[DFT (r2SCAN)] orthorhombic MnAu2 (space group Pnma), neutral Au-site vacancy (V_Au) (site 2 of 2), 24-atom cell: mean outward NN displacement Δr around the defect = -0.053 Å, greatest distance moved by any host atom = 0.131 Å